DFT results

Calculations on HfO6Pb2Zr (Fm-3m, cubic) with GGA-PBEsol (remark: doubtful) yield a harmonic average of the effective mass of holes over crystal directions of 0.727 m0.